Simulation summary

crystal; symmetry; functional; result
ReMn2RaO6; #1; r2SCAN; "largest atomic moment 3.28 μB; magnetisation 0.00 T; lead of parallel spins over the best other order -90 meV per magnetic atom"
HgBaTl2Se4; #23; r²SCAN+rVV10; "density 7.93 g/cm³; energy above competing phases 9 meV/atom; cohesive energy 3.17 eV/atom"
TiCoY2O6; #11; r²SCAN+U; volume 11 Å³/atom
IrSc2Ge2; #12; r2SCAN; volume 18 Å³/atom